Simulation summary

Task: estimate the hybrid DFT (HSE06) result for niobium at the indium position (Nb_In) in tetragonal ordered In0.5Al0.5P (space group P-4m2, No. 115) (remark: less sure for a partly filled d or f shell).
Answer: transition level ε(+1/0) measured from the VBM 0.87 eV and transition level ε(+1/0) measured down from the CBM 1.40 eV

Q: What does DFT (r2SCAN) give for La on Hf's site next to interstitial H in monoclinic HfO2 (space group P21/c) (charge 0, C1 symmetry, local vibrational mode: the 2nd highest of 2, a bend or wag of H across its bond to O)?
A: The harmonic isotopic shift on replacing ¹⁶O with ¹⁸O at a site 0.98 Å from the defect's H is -3.2 1/cm.

Q: What does hybrid DFT (HSE06) give for ruthenium at the zirconium position (Ru_Zr) in monoclinic ZrO2 (space group P21/c, No. 14) (charge -3, spin 1/2, about C1 symmetry, nucleus: Ru with 4 O at 1.98 to 2.13 Å and 2 Zr at 2.68 to 2.79 Å, part of the defect and with the most spin) (remark: transition-metal guests' couplings missed their lab check; this charge is never the stable one; the orbital term is left out, and may be large)?
A: The A_iso(¹⁰¹Ru) is 42.8 MHz and the b(¹⁰¹Ru) [A∥ = a + 2b] is 33.1 MHz.

Task: estimate the ωB97M-V/SMD//B3LYP-D4 with no outer waters result for aqueous [MoO(C4H4O6)(OH)(H2O)2] (distorted octahedral, doublet, ligand bound by 1 alcohol O and 1 carboxyl O, protonated at alcohol O and carboxyl O; ligand, in any protonation state: L-tartrate).
Answer: integrated spin density on Mo 0.97

Task: estimate the DD-PBE0 on HSE06 geometries result for indium at the tin position (In_Sn) in rutile SnO2 (charge 0, spin 1/2, about Cs symmetry, nucleus: Sn with 6 O at 2.04 to 2.07 Å, 4.74 Å from the atom with the most spin) (remark: the isotropic part lacks core polarization).
Answer: isotropic ¹¹⁹Sn hyperfine coupling constant A_iso 11.6 MHz and axial component b of the tin-119 hyperfine tensor (A∥ = A_iso + 2b) 0.34 MHz

Task: estimate the BEEF-vdW on rev-vdW-DF2 geometries result for an ordered monolayer of the carboxylic acid C13H10O2 (R-COOH → RCOO* + ½ H2, R = biphenyl-4-yl) on bare Ir(111) (remark: this kind of calculation missed its lab check).
Answer: coverage Γ of lowest E per molecule (tested at 3.93, 4.49 and 5.24) 3.93 molecules/nm²

Q: What does DFT (PBEsol) give for O-deficient, Tm-doped monoclinic ZrO2 (P21/c), 6.25% of cation sites holding Tm and 1.56% of O sites empty for charge neutrality (no applied stress, one SQS realization with cell contents Zr30Tm2O63) (remark: not checked against measurements; 4f levels left out)?
A: The computed bandgap (counting any defect levels) is 3.48 eV.

Q: What does HISS give for a threefold-coordinated Ge with two Si and one Ge neighbours and an unpaired dangling bond, near SiO2 on relaxed Si0.5Ge0.5(001) (1.4 Å into the Si0.5Ge0.5 from interface 1, total charge 0, reaction: Ge-Cl + H2O → Ge-OH + HCl) (remark: one path at one site in one model; more than one step, with one saddle converged; not checked against measurements)?
A: The forward energy barrier is 0.86 eV.

Task: estimate the DD-PBE0 on HSE06 geometries result for a magnesium–silicon defect pair (Mg_B–Si_B) in c-BN (charge state +1, total spin 1/2, point group approx. Cs).
Answer: net spin magnetization summed over all B sites -0.01 electrons, net spin magnetization summed over all Mg sites 0.03 electrons, net spin magnetization summed over all N sites 0.98 electrons and net spin magnetization summed over all Si sites 0.00 electrons

Q: What does PBEsol ΔSCF on r²SCAN+rVV10 geometries give for a Cl atom (bonded to 3 Rh of the surface) of the adsorbed product of the step SiCl4 → SiCl3* + Cl* on pristine Rh(111) (coverage 1.01 × 10¹⁴ cm⁻²) (remark: its lab check passed, but had no case like this; the product may have lower forms)?
A: The Cl 2p3/2 core-level binding energy relative to EF (calibrated against one experimental peak) is 198.69 eV.

Task: estimate the G0W0@ωB97X-D3(BJ)//ωB97X-D3(BJ) result for gaseous Ga(MeCp)Me (name: methyl(methylcyclopentadienyl)gallium) (remark: not checked against measurements).
Answer: EB of occupied level 1 (numbered from the HOMO, degenerate levels grouped) 6.8 eV, EB of occupied level 2 (numbered from the HOMO, degenerate levels grouped) 8.1 eV, EB of occupied level 3 (numbered from the HOMO, degenerate levels grouped) 8.5 eV, EB of occupied level 4 (numbered from the HOMO, degenerate levels grouped) 8.7 eV, EB of occupied level 5 (numbered from the HOMO, degenerate levels grouped) 10.6 eV and EB of occupied level 6 (numbered from the HOMO, degenerate levels grouped) 11.4 eV

Q: What does r²SCAN ΔSCF give for an O atom (neighbours Ga at 2.01 Å (which has 4 O), Zn at 2.05 Å (4 O), Zn at 2.06 Å (4 O), In at 2.23 Å (6 O); 2.28 Å from the defect) at an O vacancy (charge +2; the missing O was bonded to 2 Ga and 2 Zn; nearest metals Ga at 1.7 Å, Zn at 2.1 Å, Ga at 2.5 Å, Zn at 2.7 Å and Ga at 3.1 Å) in InGaZnO4 in a low-density amorphous state at 4.75 g/cm³ (remark: not checked against measurements; a learned potential made the glass; includes a lasting rearrangement of the glass; without the cell's charged background, about 0.2 eV higher per unit of positive charge)?
A: The O 1s core-level binding energy shift relative to the O average in the defect-free film is 0.48 eV.

Task: estimate the DFT (PBEsol) result for AlN in the flat-layer P6_3/mmc-type hexagonal structure (planarity imposed), with Be on 8.33% and Zr on 8.33% of cation sites (no applied stress, one SQS realization with cell contents Al40Be4Zr4N48) (remark: the same calculation in HSE06 missed its lab check).
Answer: computed bandgap (counting any defect levels) 1.89 eV

Task: estimate the LAK on r²SCAN geometries result for an In atom (with a share of the trapped electrons; neighbours O at 2.12, 2.14 and 2.15 Å; nearest metal Ga at 2.72 Å; 3.57 Å from the defect) at interstitial H (charge -1; as a hydroxyl; nearest metals Ga at 2.5 Å, Ga at 2.5 Å, Ga at 2.7 Å, Ga at 2.9 Å and Zn at 2.9 Å) in amorphous 1:4:1 indium-gallium-zinc oxide (remark: such values missed their lab check, which had only other elements; a learned potential made the glass; metals trap two of the electrons, and in HSE06 such forms are almost never as stable as charge +1; includes a lasting rearrangement of the glass).
Answer: ¹¹⁵In quadrupole coupling C_Q (eQV_zz/h) -335 MHz and EFG tensor asymmetry 0.33

Task: estimate the RPBE result for C diffusion along the Σ5 (210)[001] symmetric tilt grain boundary in bcc Mo (remark: the same calculation in r2SCAN missed its lab check).
Answer: interstitial C migration energy along [001] 1.42 eV and interstitial C migration energy along [1-20] 1.72 eV

Q: What does r²SCAN on HSE06 geometries give for a vacancy–hydrogen defect pair (V_Al–H_i) in θ-Al2O3 (charge 0, spin 1, on the Al site with 4 O at a mean 1.77 Å, about C1 symmetry, nucleus: Al with 4 O at 1.75 to 1.80 Å, 3.4 Å from the atom with the most spin) (remark: the isotropic part lacks core polarization)?
A: The a_iso(²⁷Al) is -8.03 MHz and the ²⁷Al dipolar hyperfine coupling b (A∥ = a_iso + 2b) is -0.30 MHz.

Task: estimate the DFT (r2SCAN) result for a Zn atom (bonded to 4 O; 3.62 Å from the defect) at an O vacancy holding one H (charge +1; as H on metal; the missing O was bonded to 3 In and 1 Zn; nearest metals In at 2.1 Å, In at 2.2 Å, Zn at 2.6 Å, In at 2.7 Å and Zn at 2.9 Å) in amorphous 3:1:1 indium-gallium-zinc oxide (remark: such values missed their lab check; a learned potential made the glass).
Answer: ⁶⁷Zn NMR quadrupolar coupling parameter C_Q 14.6 MHz and EFG tensor asymmetry 0.56

Q: What does HSE06 ΔSCF on r²SCAN+rVV10 geometries give for a surface Si atom (bonded to 4 O, and to O of the adsorbate; 1.5 Å below the adsorbate-free surface's top heavy atom) beside intact adsorbed O3 on dehydrated a-SiO2 (strained, exposed Si sites, 1.4 free OH nm⁻²) (coverage 0.69 × 10¹⁴ cm⁻²) (remark: its lab check passed, but had no case like this; one small patch, and a learned potential made the glass; the surface is metastable, as it has a lower form; less sure, as electrons probably drifted into a level that the hole pulls down)?
A: The EB(Si 2p3/2) (adsorbate-free surface E_vac = 0, calibrated to one experimental line) is 109.70 eV and the Si 2p3/2 relative binding energy (substrate line set to zero) is 0.84 eV.

Q: What does HISS + transition-state theory with a kT/h prefactor give for a regular Si-O bond near the interface of HfO2/SiO2 on Si0.75Ge0.25(001) strained to Si (1.7 Å into the amorphous SiO2 from interface 1, the upper (001) face of Si0.75Ge0.25 against SiO2, total charge 0, reaction: among the atoms of Si-O + H2O, a step that breaks Hf-O and O-H and forms O-H and Si-O) (remark: one path at one site in one model; a more direct path may be much lower; an end point may not be fully relaxed; not checked against measurements)?
A: The lg(kf/s⁻¹), ZPE-corrected, at 125 °C is -26.4, the lg(kf/s⁻¹), ZPE-corrected, at 400 °C is -10.1, the common logarithm of the zero-point-corrected back-reaction rate in s⁻¹ at 125 °C is 5.3 and the common logarithm of the zero-point-corrected back-reaction rate in s⁻¹ at 400 °C is 8.7.

Task: estimate the optB86b-vdW on r²SCAN geometries result for Ir on C's site in Ti3SiC2 (space group P63/mmc) (remark: not checked against measurements).
Answer: Ir impurity formation energy, referenced to bulk Ir and diamond 5.28 eV

Task: estimate the TASK on r²SCAN+rVV10 geometries result for (0001)-oriented wurtzite Al0.67Sc0.33N between shorted (111)-oriented platinum electrodes (8 cation planes thick, ordered alloy with zigzag chains of the rarer cation, fcc Pt strained to fit the film, abrupt single-domain model, with Sc in place of all the outermost cations at its top interface, polarized toward the top interface) (remark: not checked against measurements).
Answer: electron barrier shift ΔΦe at the upper interface (nonstoichiometric minus stoichiometric) 0.91 eV

Q: What does DFT (PBEsol) give for Ga diffusion along the Σ7 (21-30)[0001] symmetric tilt grain boundary in hcp Ru (remark: the same calculation in r2SCAN missed its lab check)?
A: The migration energy of the substitutional gallium–ruthenium vacancy complex along [4-510] is 2.77 eV.

Q: What does r²SCAN with semicore states give for a Ga atom (bonded to 4 O at 1.82 to 1.94 Å) in amorphous Ga2O3 (quenched, defect-free, sample ID 7) (remark: such values missed their lab check; a learned potential made the glass)?
A: The C_Q(⁷¹Ga) is 16.4 MHz.

Q: What does ωB97X-D3(BJ) give for the gas-phase oxidative addition Pt(CH2CHCH2)2 + SiHCl3 → PtH(CH2CHCH2)2(SiCl3)?
A: The charge on the platinum centre in the product by Hirshfeld partitioning is 0.35 e.